MnFeCo3Pt3 [#99] / PBEsol / density of states within about 0.2 eV of the Fermi level 1.105 states/eV per atom / spin polarisation near the Fermi level -7.47 % / largest spin moment on one atom 2.960 μB